Computed values

| formula | symmetry | system | theory | result |
|---|---|---|---|---|
| trigonal Al<sub>4</sub>P<sub>3</sub>As | P3m1 | - | DFT-HSE06 | cell parameter a 3.897 angstrom; lattice parameter c 12.80 angstrom; ρ 2.720 g cm⁻³; average nearest-neighbor distance ⟨d<sub>NN</sub>⟩ 2.383 angstrom; minimum interatomic distance 2.375 angstrom |
| tetragonal Ga<sub>4</sub>BAs<sub>5</sub> | I-4 | - | DFT-r2SCAN | cell parameter a 8.661 angstrom; lattice parameter c 5.502 angstrom |
| AgCu6 | I4/mmm | Au substituting for Ag, 1 in 5 | DFT-r2SCAN | cell parameter a 2.662 angstrom; lattice parameter c 24.38 angstrom; average nearest-neighbor distance at the 12-coordinate dopant site 2.711 angstrom; ΔV<sub>atom</sub>/V<sub>atom</sub> 0.139 % |
| AgAsO3 | R-3 | Li substituting for Ag, 1 in 8 | DFT-r2SCAN | cell parameter a 4.893 angstrom; lattice parameter c 17.14 angstrom; average nearest-neighbor distance at the 3-coordinate dopant site 1.908 angstrom; ΔV<sub>atom</sub>/V<sub>atom</sub> -0.608 % |
| δ′-NbN | P6<sub>3</sub>/mmc | Cd-on-Nb substitution, sublattice concentration 1/18 | DFT-r2SCAN | cell parameter a 2.988 angstrom; lattice parameter c 5.572 angstrom; average nearest-neighbor distance at the 6-coordinate dopant site 2.329 angstrom; ΔV<sub>atom</sub>/V<sub>atom</sub> 1.041 % |
| monoclinic Ba<sub>3</sub>Pd<sub>7</sub>In<sub>2</sub> | C2/m | - | DFT-r2SCAN | cell parameter a 10.14 angstrom; unit-cell parameter b 5.853 angstrom; lattice parameter c 9.473 angstrom; ρ 8.759 g cm⁻³; average nearest-neighbor distance ⟨d<sub>NN</sub>⟩ 2.875 angstrom; cell angle beta (conventional cell) 110.8 ° |
| tetragonal VPt<sub>8</sub> | I4/mmm | - | DFT-r2SCAN | cell parameter a 8.335 angstrom; lattice parameter c 3.878 angstrom; ρ 19.87 g cm⁻³; average nearest-neighbor distance ⟨d<sub>NN</sub>⟩ 2.705 angstrom; minimum interatomic distance 2.675 angstrom |
| tetragonal Cu<sub>2</sub>CdGeTe<sub>4</sub> | I-42m | Ga-on-Cd substitution, sublattice concentration 1/5 | DFT-r2SCAN | cell parameter a 6.164 angstrom; lattice parameter c 12.04 angstrom; average nearest-neighbor distance at the 4-coordinate dopant site 2.692 angstrom; ΔV<sub>atom</sub>/V<sub>atom</sub> -0.132 % |
| In2Al2PAs3 | P-4m2 | Sn substituting for P, 1 in 4 | DFT-r2SCAN | cell parameter a 4.132 angstrom; lattice parameter c 11.90 angstrom; average nearest-neighbor distance at the 4-coordinate dopant site 2.742 angstrom; ΔV<sub>atom</sub>/V<sub>atom</sub> 2.027 % |
| tetragonal MgAg<sub>2</sub>SiS<sub>4</sub> | I-42m | Ga-on-Si substitution, sublattice concentration 1/4 | DFT-r2SCAN | cell parameter a 5.482 angstrom; lattice parameter c 11.63 angstrom; average nearest-neighbor distance at the 4-coordinate dopant site 2.275 angstrom; ΔV<sub>atom</sub>/V<sub>atom</sub> 0.735 % |
| skutterudite SrPt<sub>4</sub>Ge<sub>12</sub> | - | Si-on-Ge substitution, 8.33% Si substitution | DFT-r2SCAN | cell parameter a 8.658 angstrom; average nearest-neighbor distance at the 4-coordinate dopant site 2.453 angstrom; ΔV<sub>atom</sub>/V<sub>atom</sub> -0.881 % |
| rhombohedral La<sub>8</sub>Ir<sub>3</sub>RhAu<sub>3</sub> | R-3m | - | DFT-r2SCAN | cell parameter a 8.457 angstrom; lattice parameter c 21.50 angstrom |